DFT results

## PdCN2 (space group P63/mmc)
GGA-PBEsol results
density ρ: 5.576 g/cm3
mean nearest-neighbour distance: 1.480 Å
a: 3.282 Å
c-axis lattice parameter: 9.349 Å
average Pd-site bond length (6 nearest neighbors): 2.188 Å

## AlB2-type TaB2 (space group P6/mmm), -1.5% biaxial strain in the (10-10) plane
GGA-PBEsol results
density of states within about 0.2 eV of the Fermi energy: 0.312 states/eV per atom
average Fermi velocity: 9.095 10⁵ m/s
E_strain: 8.759 meV per atom
average of the two in-plane principal stresses (tension taken as positive): -10.44 GPa

## C8H6F4 (space group P-1)
HSE06+D3(BJ) results
calculated lowest direct band-gap energy E_dir: 4.998 eV

## La2Cu6Ga (space group P-3m1)
GGA-PBEsol results
cell volume per atom: 16.7 A^3/atom

## Sn4SbAs2 (space group P1)
HSE06 results
remark: doubtful: it includes the strain energy of another functional's geometry
ΔE vs. I-42m order: 13.63 meV per atom

## ordered TaSe0.75S1.25 (space group Cm), Cm-type order, 58% pairs of dissimilar atoms
r²SCAN+D3(BJ) results
density of states within about 0.4 eV of the Fermi energy: 0.439 states/eV per atom

## Nb3CrAl2Ge2 (space group P3m1)
HSE06 results
remark: not the ground state; doubtful
enthalpy of formation: -0.14 eV atom⁻¹

## MgY2Se4 (space group I-4)
r²SCAN results
elastic modulus C33: 32.22 GPa
elastic modulus C44: 8.82 GPa
νH: 0.396

## Mg3CdSnO6 (space group R3m)
PET-OMat-S (machine-learned potential) results
remark: without LO-TO splitting
highest Γ-point phonon frequency: 644 cm^-1

## Y2Ir6Al (space group C2/m)
SG4 results
density of states within about 0.2 eV of the Fermi energy: 0.716 states/eV per atom

## Be3HgS4 (space group P-43m)
PBEsol+D3(BJ) results
elastic modulus C44: 46.62 GPa
νH: 0.313
polycrystalline P-wave velocity: 5.610 km s⁻¹
polycrystalline shear wave velocity: 2.928 km s⁻¹
elastic Debye temperature θD: 384.2 K

## KAlSe2 (space group I4/mcm), (001) biaxial strain, ε = +2.4%
PBEsol+D3(BJ) results
cell volume per atom: 24.6 A^3/atom

## AgNi2SbTe4 (space group I-42m)
r²SCAN results
calculated bandgap: 0.00 eV

## V3Se2Te4 (space group P3m1), in the Mo3Se2Te4 lattice
HSE06+D3(BJ) results
calculated bandgap: 0.00 eV

## HfTaW6S12Se4 (space group Imm2), at 0.5 GPa
r²SCAN+D3(BJ) results
density of states within about 0.4 eV of the Fermi energy: 0.164 states/eV per atom

## PdAg (space group P21/m), in the AuAg lattice
r²SCAN results
K0: 84 GPa